Computed values

PBE predicts that Zr₂Fe₃Ge (P6₃/mmc) (+3% axial strain along [0001] at fixed cross-section) has a density of states within about 0.4 eV of the Fermi level of 0.636 states/eV per atom, a spin polarisation near the Fermi level of -4.60 %, a largest spin moment on one atom of 1.859 μB, an energy relative to the unstrained cell of 10.66 meV/atom and a uniaxial stress, positive in tension of 7.392 GPa.